Calculated properties

We ran BLYP on a neutral In vacancy (V_In) (site 1 of 2) in super-Cmcm InSb (periodic cell with 24 atoms) and found that its density of states within about 0.4 eV of the Fermi level is 0.402 states/eV per atom. When Cl substituting for S (Cl_S) in 2H-TaS2 (doped with 6.25% chlorine) is calculated with PBE+D3(BJ), the density of states within about 0.4 eV of the Fermi level is 0.527 states/eV per atom. When Ba1 Fe1 O3 [Pm-3m, No. 221] is calculated with r2SCAN, the density of states within about 0.4 eV of the Fermi level is 0.161 states/eV per atom, the spin polarisation near the Fermi level is 36.22 %, the shear modulus (Hill average) is 98.69 GPa, the Young's modulus (Hill average) is 245.7 GPa, the elastic constant C11 is 254.2 GPa and the elastic constant C12 is 113.6 GPa. When F substituting for O (F_O) (site 1 of 3) in Ir3 O8 Ru1 [Cmmm, No. 65] (doped with 12.5% fluorine) is calculated with PBE, the density of states within about 0.4 eV of the Fermi level is 0.473 states/eV per atom.